DFT results

crystal  space group  case  functional  DOS near E_F (about ±0.2 eV) [states/eV per atom]
H5NiSr2  I4mm  (100) surface plane, 7.8 Å film  GGA-PBEsol  0.293